Calculated properties

[rev-vdW-DF2//r2SCAN+rVV10] initially bare Ag(111), after adsorbing 20.8 O per nm², reaction 1/2 O2(g) → O(surface), 0.86 nm² cell (remark: r2SCAN+rVV10 missed its lab check; a rebuilt layer, which a real surface needn't reach; the slab may be too thin): mean reaction energy (from zero up to this coverage) = -0.38 eV, mean reaction energy (from 13.9 per nm² up to this coverage) = -0.31 eV